Calculations on MgO4W (space group P2/c, No. 13) with r2SCAN yield an average partial charge on magnesium by Bader partitioning of 1.78 e, an average partial charge on tungsten by Bader partitioning of 3.14 e and an average partial charge on oxygen by Bader partitioning of -1.23 e. With r2SCAN, we obtain for SrAgScS3 (space group P21/m) an average partial charge on silver by Bader partitioning of 0.22 e, an average partial charge on strontium by Bader partitioning of 1.56 e, an average partial charge on scandium by Bader partitioning of 1.87 e and an average partial charge on sulfur by Bader partitioning of -1.22 e. Calculations on HfS2Se4Ta2 (space group Pm, No. 6) with r2SCAN+rVV10 yield an average partial charge on hafnium by Bader partitioning of 2.11 e, an average partial charge on tantalum by Bader partitioning of 1.66 e, an average partial charge on selenium by Bader partitioning of -0.82 e and an average partial charge on sulfur by Bader partitioning of -1.07 e. Calculations on Cl5Cu2Mn (space group Cm, No. 8) with r2SCAN+U+rVV10 yield an average partial charge on copper by Bader partitioning of 0.87 e, an average partial charge on manganese by Bader partitioning of 1.42 e and an average partial charge on chlorine by Bader partitioning of -0.63 e. With r2SCAN, we obtain for CuSn3Y2 (space group Fmmm, No. 69) an average partial charge on yttrium by Bader partitioning of 1.60 e, an average partial charge on copper by Bader partitioning of -0.54 e and an average partial charge on tin by Bader partitioning of -0.89 e. With r2SCAN, we obtain for InLuO3 (space group Pnma, No. 62) an average partial charge on lutetium by Bader partitioning of 2.20 e, an average partial charge on indium by Bader partitioning of 1.95 e and an average partial charge on oxygen by Bader partitioning of -1.38 e. With r2SCAN, we obtain for AuBaIn (space group P-6m2, No. 187) an average partial charge on barium by Bader partitioning of 1.28 e, an average partial charge on gold by Bader partitioning of -1.12 e and an average partial charge on indium by Bader partitioning of -0.16 e. With r2SCAN, we obtain for AlPt4YZn2 (space group R-3m, No. 166) an average partial charge on yttrium by Bader partitioning of 1.86 e, an average partial charge on platinum by Bader partitioning of -1.28 e, an average partial charge on zinc by Bader partitioning of 0.53 e and an average partial charge on aluminum by Bader partitioning of 2.21 e.